DFT results

harmonic transition-state theory on optB88-vdW//rev-vdW-DF2 predicts that the reaction CoH(PF3)2* → CoH(PF3)* + PF3* on Si-terminated CoSi2(111) (remark: the same calculation in rev-vdW-DF2 missed its lab check on barriers) has a log10 of the forward rate constant in s⁻¹ (200 °C) of 5.5, a log10 of the forward rate constant in s⁻¹ (300 °C) of 6.7, a log10 of the forward rate constant in s⁻¹ (400 °C) of 7.5 and a log10 of the backward rate constant in s⁻¹ (300 °C, per site at unit coverages) of -0.4.